Calculated properties

Q: What does PBE+U give for EuNi2Ga3 in Cmcm?
A: The formation energy is -0.49 eV per atom.